Computed values

According to PET-OMAD-S (machine-learned potential), K2HfNbO6 (space group Fm-3m) has a longitudinal sound velocity v_l (polycrystalline) of 7.092 km/s, a polycrystalline transverse sound velocity of 4.006 km/s and a Debye temperature derived from elastic moduli of 559.0 K. At the DD-r2SCANH level, Ca₂PbCl₆ (space group C2/m, monoclinic) shows a computed minimum direct band gap of 6.161 eV. According to PET-OMat-S+D3(BJ) (machine-learned potential), NaH₂N (space group P4̄2₁m, tetragonal) ((001) in-plane biaxial strain of -0.5%) has a ΔE vs. the undeformed cell of 0.100 meV per atom and an average in-plane stress (tensile positive) of -0.343 GPa. At the HSE06 hybrid DFT level, La₄Se₃SF₄ (space group Fmm2, orthorhombic) (remark: doubtful: it includes the strain energy of another functional's geometry) shows a formation energy referenced to the P6̄m2 phases of LaSF and LaSeF of 4.790 meV per atom. According to HISS, BaCd₂AuZn (space group I4mm, tetragonal) has a computed band gap of 0.00 eV. According to LDA+SOC, Ti₂Cd (space group I4/mmm, tetragonal) has an enthalpy of formation of -0.12 eV per atom. At the GGA-PBEsol level, InGaAs2 (space group Pmm2) shows a density of 6.751 g/cm^3, a mean nearest-neighbour distance of 2.755 Å, an a of 5.324 Å, a b lattice parameter of 5.333 Å, a lattice constant c of 2.897 Å and a mean bond length between the As site and its 6 nearest neighbours of 2.803 Å. According to PET-MAD-S 1.6 (machine-learned potential), Cd₂MgS₃ (space group P6₃mc, hexagonal) has an enthalpy of formation of -1.11 eV per atom. At the revTPSS level, ruthenium aluminide (space group P4/mmm, tetragonal) shows a DOS near E_F (about ±0.4 eV) of 0.757 states/eV per atom. According to HSE06 hybrid DFT, Zn3Mg2STe4 (space group R3m) (on the lattice of Cd3Mg2STe4) has a minimum optical phonon frequency ω_min at the Γ point (imaginary modes negative) of -33.37 cm-1. According to GGA-PBEsol, Ta₃TiVN₅ (space group P3m1, trigonal) has a DOS near E_F (about ±0.2 eV) of 0.300 states/eV per atom, a Voigt–Reuss–Hill shear modulus of 233.7 GPa, a VRH-averaged elastic modulus E of 569.2 GPa, a second-order elastic constant C11 of 630.9 GPa, a second-order elastic constant C12 of 193.4 GPa and a second-order elastic constant C13 of 136.5 GPa. According to GGA-PBEsol, MgLa₂ (space group Cmcm, orthorhombic) has a minimum optical phonon frequency ω_min at the Γ point (imaginary modes negative) of 21.42 cm-1. At the r2SCAN+SOC level, PbGe (space group P6₃mc, hexagonal) shows a DOS near E_F (about ±0.2 eV) of 0.112 states/eV per atom. In experiments on Ag2Te (P21/c), the formation enthalpy is -36 kJ/mol (298.15 K). According to DFT-LDA, silver telluride (space group P2₁2₁2₁, orthorhombic) (remark: doubtful: it includes the strain energy of another functional's geometry) has an enthalpy of formation of 0.04 eV per atom. Experiment gives BeO (P63mc) a density of 3.01 g/cm³ (theoretical density). At the GGA-PBEsol level, beryllium oxide (space group I4/m, tetragonal) shows an a of 6.806 Å, a lattice constant c of 2.768 Å, a density of 2.591 g/cm^3 and a mean nearest-neighbour distance of 1.588 Å. According to vdW-DF3-opt2, CaAgGeSi₂ (space group I4mm, tetragonal) has a DOS near E_F (about ±0.2 eV) of 0.231 states/eV per atom. At the r2SCAN meta-GGA level, MgNiP (space group P6̄m2, hexagonal) shows a computed band gap of 0.00 eV. In experiments on LaFeO3 (orthorhombic perovskite, Pbnm setting, Pnma) at ambient pressure, the density is 6.656 g/cm³ (X-ray density). At the r2SCAN meta-GGA level, rhombohedral LaFeO3 (space group R-3c) (at 5 GPa) shows an a of 5.543 Å, a lattice constant c of 13.26 Å, a density of 6.855 g/cm^3, a mean nearest-neighbour distance of 2.064 Å, a min. Fe–1NN distance of 1.979 Å and a distance from iron to the furthest atom in its first coordination sphere of 1.979 Å. According to WC, ordered Sc₀.₅In₀.₅N (space group Pmmn, orthorhombic) (remark: doubtful: it includes the strain energy of another functional's geometry) has an enthalpy of formation of -0.94 eV per atom. According to r2SCAN meta-GGA, silver aluminum telluride (space group I4̄2d, tetragonal) (uniaxial strain ∥ [110]: -0.8%) (remark: without LO-TO splitting) has a highest-frequency Γ mode without LO–TO splitting of 315 cm-1. At the PET-MAD-S 1.6 (machine-learned potential) level, Ti2Pb (space group Cmcm) (remark: doubtful: it relaxed to a cell whose proportions differ from the given one's by over 8%) shows a minimum optical phonon frequency ω_min at the Γ point (imaginary modes negative) of 81.06 cm-1. According to r2SCAN meta-GGA, Pb₂CdSeS₂ (space group C2/c, monoclinic) has an average distance from S to its 6 nearest neighbors of 2.928 Å and an average distance from Se to its 6 nearest neighbors of 2.989 Å. According to GGA-PBEsol, LaSc₂Ga₂ (space group I4/mmm, tetragonal) has a room-temperature resistivity of 46.9 uOhm cm. At the MACE-MPA-0 (machine-learned potential) level, Lu₄O (space group Pm3̄m, cubic) (remark: without LO-TO splitting) shows a highest-frequency Γ mode without LO–TO splitting of 233 cm-1.